transition-state theory on rev-vdW-DF2//r2SCAN+rVV10 run on amorphous HfO2 with 6.7 OH per 100 Å² of surface, reaction O-[C2H6ClSi]* + Hf(NMe2)4 → O-Hf(NMe2)3* + [C2H6ClSi]NMe2 (Hf(NMe2)4 = tetrakis(dimethylamido)hafnium) at a full inhibitor layer of dichlorodimethylsilane (bound by SiMe2Cl2 + H* → SiC2H6Cl* + HCl; 3.3 per nm²), 1.19 nm² slab cell, gas phase at 10 Pa (remark: not checked against measurements; a higher saddle may lie on the way; an unconfirmed saddle; one patch of a glass that a learned potential made; other bonds change too; the separated products may be too high; with estimated vibrations) finished: log10 of the net rate per site in s⁻¹, ignoring competing reactions (150 °C) = -18.5, log10 of the net rate per site in s⁻¹, ignoring competing reactions (250 °C) = -15.8, log10 of the net rate per site in s⁻¹, ignoring competing reactions (350 °C) = -13.9